Simulation summary

According to rev-vdW-DF2 with HSE06 band edges, a substitutional S impurity at the O site (SO) in wurtzite BeO (No. 186) (each chemical potential set to the energy per atom of the pure element) (remark: not checked against measurements) has a formation energy with the Fermi level at midgap of 6.57 eV and a thermodynamically stable charge state at E_F = E_VBM + E_g/2 of 0.00 e. According to a collision-limit estimate on CCSD(T)//PBE0-D3(BJ) with Lindemann falloff, the gas-phase reaction Ru(cod)(CO)3 → Ru(CO)3 + cod (cod: 1,5-cyclooctadiene) (remark: not checked against measurements) has a log k upper limit (base 10, k in s⁻¹) at 300 °C and 100 Pa N2 of -2.8. According to RPBE//r2SCAN+rVV10, the reaction Ru(PhEt)(Et-chd) → Ru(Et-chd)* + PhEt* (Ru(PhEt)(Et-chd) = (1-ethyl-1,4-cyclohexadiene)(ethylbenzene)ruthenium) on clean Pt(111) (1.07 nm² supercell) (remark: not checked against measurements; its electronic state is in doubt) has a reaction energy before product desorption, relative to the separated reactants, with the surface annealed of 0.18 eV. At the r2SCAN+rVV10 with HSE06 band edges + a hydrogenic model with r2SCAN's band mass level, a substitutional Sn impurity at the In site (SnIn) in indium arsenide (InAs) (under the most favourable growth conditions for the dopant, Δμ_Sn = -0.18 eV and Δμ_In = -0.72 eV relative to the elemental phases) (remark: not checked against measurements) shows a formation energy E_f of the defect with charge 0 for a Fermi level at the top of the valence band of -0.09 eV. At the optB88-vdW//rev-vdW-DF2 level, Mo/N-terminated β-Mo2N(001) with adsorbed MoN(PF3) (remark: the same calculation in rev-vdW-DF2 missed its lab check) shows an energy of formation from Mo(s), HF(g), PH3(g), NH3(g) and H2(g) of -1.88 eV. According to HSE06 on r2SCAN geometries, an O atom (bonded to 1 In and 2 Ga; 2.80 Å from the defect) at an O vacancy holding one H (charge -1; as H on metal; the missing O was bonded to 1 In, 1 Ga and 1 Zn; nearest metals Ga at 2.0 Å, In at 2.1 Å, Zn at 2.4 Å, In at 3.2 Å and Zn at 3.5 Å) in amorphous In-Ga-Zn oxide (In:Ga:Zn = 1:1:4) (remark: such values missed their lab check; a learned potential made the glass; it may ionize in a larger cell; metals trap two of the electrons, and in HSE06 such forms are almost never as stable as charge +1) has a ¹⁷O C_Q of 5.69 MHz. According to LDA on r2SCAN+rVV10 geometries, a self-standing TiO2(100) film of 6 cationic layers derived from the bulk brookite structure (reference cell for hkl: 9.2 × 5.4 × 5.1 Å, adsorbate loading per face: 1 NH3 per 28 Å²) (remark: not checked against measurements) has a surface formation energy (mean of both faces, relative to the crystal and free NH3 at 0 K) of 0.21 J/m² and an energy of adsorption on the initially bare film, per NH3 (negative when energetically favoured) of -1.741 eV. According to transition-state theory on r2SCAN+rVV10, (1-ethyl-1,4-cyclohexadiene)(ethylbenzene)ruthenium adsorbed on β-Si3N4(0001) surface terminated with 6.0 OH nm⁻² and 6.0 NH nm⁻² (1.50 nm² slab cell, gas phase at 10 Pa) (remark: not checked against measurements; the slab has a lower form) has a log10(equilibrium coverage) of the molecularly adsorbed species at 250 °C, as a fraction of sites and with reactions neglected of -6.7. According to DFT (r2SCAN), Si substituting for Co at the asymmetric 61.9° grain boundary (1 -5 5)/(-7 -1 1) (Σ17) in fluorite CoSi2 (antisite coverage 1.98 atoms/nm², most stable arrangement identified) (remark: not checked against measurements; a lower structure may exist) has an avg. segregation energy per anti-site atom (ref. substitutional site in bulk CoSi2, negative = attractive) of -0.72 eV. According to RPBE, Ru substituting for Al at the asymmetric 52.2° grain boundary (3 -4 0)/(2 -11 10) (Σ75) in CsCl-type RuAl (lowest arrangement found, 5.99 antisite atoms per nm²) (remark: not checked against measurements) has an avg. segregation energy per anti-site atom (ref. substitutional site in bulk RuAl, negative = attractive) of -0.66 eV. According to DFT (r2SCAN), an O atom (bonded to 1 In, 1 Ga and 1 Zn; 3.52 Å from the defect) at an O vacancy holding two H (charge 0; as two H on metals; the missing O was bonded to 2 In, 1 Ga and 1 Zn; nearest metals Ga at 1.8 Å, In at 2.2 Å, In at 2.3 Å, Zn at 2.3 Å and In at 3.6 Å) in amorphous InGaZnO4 quenched at 270 K/ps (remark: not checked against measurements; a learned potential made the glass; with the core hole its sign may differ) has an initial-state O 1s core-level binding energy shift relative to the O average in the defect-free film of -0.42 eV and an initial-state ΔBE(O 1s) vs. the same atom without the defect of 0.02 eV. At the ωB97M-V//ωB97X-D3(BJ) level, the gas-phase dissociation TiEtCl3⁺ → TiCl3⁺ + C2H5 (remark: not checked against measurements) shows an energy change on dissociation at 0 K of 1.84 eV. At the r2SCAN+rVV10 level, the reaction [C4H9S]* + Ru(dmbd)(CO)3 → [C4H9S]Ru(dmbd)(CO)2* + CO (Ru(dmbd)(CO)3 = tricarbonyl(2,3-dimethylbutadiene)ruthenium) at a full inhibitor layer of butanethiol (bound by BuSH → C4H9S* + ½ H2; 6.1 per nm²), less one molecule per cell, on clean Cu(111) (1.48 nm² supercell) (remark: not checked against measurements; a spectator ligand has slipped on or left its metal) shows a reaction energy from the separated reactants to the adsorbed products of 2.38 eV and a reaction energy from the separated reactants to the separated products of 2.26 eV. According to DFT (r2SCAN), an In atom (bonded to 5 O; to 6 O without the defect; 2.71 Å from the defect) at an O vacancy holding one H (charge -1; as H on metal; the missing O was bonded to 3 In; nearest metals In at 1.9 Å, In at 2.0 Å, In at 2.4 Å, In at 2.7 Å and Zn at 4.0 Å) in amorphous In-Zn mixed oxide with a molar In-to-Zn ratio of 5:1 (remark: not checked against measurements; a learned potential made the glass; the structure isn't a minimum in HSE06; it may ionize in a larger cell; metals trap two of the electrons, and in HSE06 such forms are almost never as stable as charge +1; without the cell's charged background, about 0.2 eV higher per unit of positive charge; with the core hole its sign may differ) has an initial-state In 1s core-level binding energy shift relative to the In average in the defect-free film of 0.24 eV and an initial-state ΔBE(In 1s) vs. the same atom without the defect of 0.20 eV. According to r2SCAN+rVV10//rev-vdW-DF2, the dissociation of adsorbed SiH4 into adsorbed SiH3 and H on Br-precovered Mo(110) (6.2 Br atoms per nm²) (surface cell area 1.12 nm²) (remark: not checked against measurements; an adsorbed state may be short-lived; it may split as it lands) has an energy of reaction with all species adsorbed separately of -0.83 eV. According to ωB97M-V//r2SCAN+rVV10, tetraisopropoxohafnium adsorbed on a full inhibitor layer of (dimethylamino)trimethylsilane (bound by SiMe3(NMe2) + H* → SiC3H9* + C2H7N; 2.8 per nm²), less one molecule per cell, on amorphous SiO2 with 4.1×10¹⁴ OH/cm² (1.45 nm² supercell) (remark: not checked against measurements; crowded by its periodic images; one patch of a glass that a learned potential made; the slab has a lower form) has an adsorption energy of the intact molecule, negative when bound of -1.01 eV. According to r2SCAN+rVV10, a loss peak (mostly the O-H stretch of hydrogen-bonded OH bonded to two Hf) in the infrared difference spectrum (after less before, reacting groups only, field normal to the surface, 20 cm-1 line width) of the step O-H* + HfBr4 → O-HfBr3* + HBr on hydroxylated (-111) surface of monoclinic HfO2 with 2.3 terminal OH/nm² and 2.3 bridging OH/nm² (cell area 1.3 nm²) (remark: such values missed their lab check in r2SCAN+rVV10; the product may have lower forms) has a harmonic vibrational wavenumber ν̃ of 3110 cm⁻¹. At the hybrid DFT (HSE06) level, near-interfacial nitrogen vacancy in the Al2O3/GaN(0001) system (depth 4.1 Å in GaN, interface 1 = Ga-polar (0001) GaN meeting Al2O3, 4 Ga nearest neighbours) (remark: one site in one model) shows a total spin magnetic moment (q = +2) of 1 μ_B, a shortest Ga-Ga distance across the vacancy in charge state +2 of 3.53 Å and a largest Hirshfeld atomic magnetic moment, on Ga, in charge state +2 of 0.16 μ_B. According to binary-encounter-Bethe (BEB) theory on Hartree-Fock orbitals with an ωB97M-V threshold, gaseous NEtMe2 (name: ethyldimethylamine) (remark: not checked against measurements) has an electron-impact total ionization cross section (TICS) at 10 eV of 0.279 Å², an electron-impact total ionization cross section (TICS) at 12 eV of 0.611 Å², an electron-impact total ionization cross section (TICS) at 15 eV of 1.48 Å², an electron-impact total ionization cross section (TICS) at 20 eV of 4.24 Å², an electron-impact total ionization cross section (TICS) at 30 eV of 8.62 Å² and an electron-impact total ionization cross section (TICS) at 50 eV of 12.4 Å². According to rev-vdW-DF2, high-pressure orthorhombic WO2 (remark: not checked against measurements) has a Gibbs formation energy at 200 °C under 1 bar O2, from solid W, harmonic phonons of -1.759 eV atom⁻¹, a Gibbs formation energy at 300 °C under 1 bar O2, from solid W, harmonic phonons of -1.696 eV atom⁻¹ and a Gibbs formation energy at 400 °C under 1 bar O2, from solid W, harmonic phonons of -1.633 eV atom⁻¹. According to r2SCAN+rVV10, a free-standing (100) film of 4 cation layers cut from rock salt (Fm-3m) AlN (bare) (remark: not checked against measurements) has a surface formation energy (mean of both faces) of 1.81 J/m², a total energy with respect to the bulk wurtzite structure (space group P63mc) of 747.0 meV per cation, an energy of the crystal that it was cut from relative to the bulk wurtzite (P63mc) phase of 289.1 meV per cation and a vacuum-level difference ΔE_vac between the two sides (absolute value) of 0.00 eV. According to ωB97X-D3(BJ), gaseous CCl2Br2⁻ (doublet, anion of: dibromodichloromethane) has a θ(Cl–C–Cl) of 112 degrees. At the LAK on r2SCAN geometries level, an O atom (bonded to 3 Ga; 3.79 Å from the defect) at interstitial H (charge -1; as a hydroxyl; nearest metals Ga at 2.5 Å, Ga at 2.5 Å, Zn at 2.6 Å, Zn at 2.7 Å and Ga at 3.1 Å) in amorphous Ga-Zn mixed oxide with a molar Ga-to-Zn ratio of 2:1 (remark: such values missed their lab check; a learned potential made the glass; metals trap two of the electrons, and in HSE06 such forms are almost never as stable as charge +1; includes a lasting rearrangement of the glass) shows a ¹⁷O C_Q of 5.17 MHz. At the HSE06 on r2SCAN geometries level, an O atom (bonded to 1 In and 3 Zn at 1.93 to 2.16 Å) in amorphous In-Zn oxide (In:Zn = 1:3) (defect-free, quenched sample 2) (remark: such values missed their lab check; a learned potential made the glass) shows a ¹⁷O C_Q of -1.91 MHz.